DFT results

Co1 Ge1 Ni3 Si3 (space group No. 6) by LAK -> average DOS within approximately ±0.2 eV of the Fermi level 0.268 states/eV per atom